Simulation summary

At the r2SCAN+SOC level, tetragonal Ba2 O1(100) [P4/nmm, tetragonal] (10.1 Å thick film) shows a specific surface energy of 0.28 J/m^2.
According to r2SCAN+D3(BJ), tetragonal Nb1 Rh1(101) [P4/mmm, tetragonal] (9.1 Å thick film) has a N(E) within ~0.2 eV of EF of 0.874 states/eV per atom.